First-principles data

Crystal & Case & Method & Remark & E_onset (O K-edge, σ = 0.25 Mb) [eV] & Centroid energy of the O K-edge absorption spectrum between 528 and 548 eV [eV] & O K-edge XAS peak position (1st of 5 peaks) [eV] & Energy of the 2nd of 5 peaks in the O K-edge XANES [eV] & Energy position of peak 3 of 5 in the O K-edge absorption spectrum [eV] & 4th peak energy in O K-XANES (of 5 peaks) [eV] \\
\hline
InGaZnO4 (amorphous, quench rate = 3 K/ps) & O atom (neighbours Ga at 1.91 Å (which has 5 O), In at 2.07 Å (5 O), In at 2.12 Å (5 O); 2.42 Å from the defect) at an O vacancy (charge +2; the missing O was bonded to 3 In and 1 Zn; nearest metals In at 2.2 Å, In at 2.3 Å, In at 2.6 Å, Zn at 2.7 Å and Ga at 3.1 Å), 1 eV broadening, energies calibrated against the measured ZnO peak & r²SCAN with a full core hole & such values missed their lab check; a learned potential made the glass & 531.51 & 538.41 & 532.7 & 534.4 & 536.8 & 538.1 \\